Simulation summary

Calculations on the (101) surface of tetragonal niobium cobalt silicide (Nb4CoSi) [P4/mcc] (no spin) with r²SCAN yield a specific surface energy of 2.59 J m-2.
With HSEsol, we obtain for Cs12BiHg12Sb11Se36 [Cm] a ΔEf of -0.62 eV per atom.
Calculations on rhombohedral zirconium niobium carbide (Zr3NbC4) [R-3m] with r2SCAN, at 300 K with vibrations yield a r2SCAN volume at 300 K including vibrational effects of 12.68 Å3/atom.
Calculations on the (100) surface of La4BiTe3 [I4/mmm] with r2SCAN+rVV10 yield a specific surface energy of 0.61 J m-2.
With HSE, we obtain for HfTi2O6 [C2/m] a theoretical band gap of 4.69 eV.
In experiments on BaWO4 (I41/a), the formation enthalpy is -407.7 kcal/mol, or -2.947 eV/atom (298 K). Calculations on scheelite-type BaWO4 with r2SCAN+rVV10 yield a ΔEf of -2.90 eV per atom.
With r2SCAN+rVV10, we obtain for monoclinic gadolinium bismuth oxide (Gd3Bi2O8) [Cm] a crystal elongation from the Wulff construction of 1.04, a flatness of the Wulff construction of 1.13, a Wulff-shape surface energy Σγ_hkl A_hkl/ΣA_hkl of 0.78 J m-2, a formation energy E_f of 5 nm NPs of -2.558 eV per atom and a sphericity Ψ of the equilibrium particle shape of 0.92.
With rev-vdW-DF2, we obtain for rhombohedral KAg intermetallic [R-3m] a net magnetic moment μ of 0.00 μ_B/atom.
Calculations on Ba2TeBr2 [Pnma] with r²SCAN yield a bulk modulus B0 of 23 GPa.
With r2SCAN+rVV10, with faces that a learned potential relaxed and DFT didn't, we obtain for orthorhombic magnesium zinc sulfide (Mg2ZnS3) [Cmc21] an E_form of a 5 nm particle from MLFF-relaxed slabs not re-relaxed in DFT of -1.282 eV per atom.
Calculations on hexagonal hafnium sulfide (Hf2S) [P63/mmc] with r²SCAN yield an average volume per atom of 19.4 Å3/atom.
Calculations on tetragonal lanthanum tin oxide (La2SnO) [I-42d] with r2SCAN+rVV10 yield a ΔEf of -1.92 eV per atom.